Calculated properties

| Crystal | Case | Theory | Remark | Shift in Si 2p3/2 core ionisation energy relative to silicon attached to 4 F in SiF₄ gas [eV] |
|---|---|---|---|---|
| fluorinated monoclinic HfO₂(1̄11) surface (18.3 F/nm²) | Si atom (bonded to 4 F) of intact adsorbed SiF4, areal coverage of 0.76 per square nanometer | PBEsol ΔSCF on r2SCAN+rVV10 geometries | not checked against measurements; the surface is metastable, as it has a lower form | -0.37 |